Simulation summary

Ti₂Tl₂O₇ [Fd-3m, #227]
functional: HSE06
calculated least direct gap: 0.99 eV
calculated band gap with spin-orbit coupling: 0.69 eV
density: 7.99 g/cm³
energy above competing phases: 99 meV/atom

WNb₃B₄ [Amm2, #38], (100) face
functional: r2SCAN
surface energy: 3.32 J/m2

TbCsTeI₂ [Pnma, #62]
functional: r2SCAN+rVV10
volume: 41.5 Å³/atom

Ti₈ScNi₄Mg₃O₂₄ [R-3, #148]
functional: r2SCAN
energy above competing phases: 44 meV/atom
cohesive energy: 6.21 eV/atom

K₂SiAs₂ [Ibam, #72]
functional: r2SCAN+rVV10
bulk modulus: 26 GPa

Cu₂PdLa₄Si₃HCl [R3m, #160]
functional: r2SCAN
remark: the magnetic order is undecided
magnetic moment: 0.07 μB/atom

Hf₃Ba₃RbO₈F₃ [P4/nmm, #129]
functional: r2SCAN+rVV10
volume: 15.2 Å³/atom

Bi₂SrO₄ [C2/m, #12]
functional: r2SCAN+rVV10
density: 7.61 g/cm³
energy above competing phases: -24 meV/atom
cohesive energy: 4.54 eV/atom
experiment: density 7.392 g/cm³ (from XRD lattice parameters)

AlY₂SiO₅N [C2, #5]
functional: r2SCAN
density: 4.20 g/cm³
energy above competing phases: 40 meV/atom
cohesive energy: 6.77 eV/atom

VTlO₃ [Pbcm, #57], (100) face
functional: r2SCAN
surface energy: 0.20 J/m2

Ga₂Ca₆As₂Se₅ [P6₃/mmc, #194]
functional: DD-r2SCANH with spin-orbit coupling
excess of the least direct gap over the band gap by DD-r2SCANH: 0.04 eV

Sn₂TaSc₂N₂ [P-6m2, #187]
functional: r2SCAN
magnetic moment: 0.00 μB/atom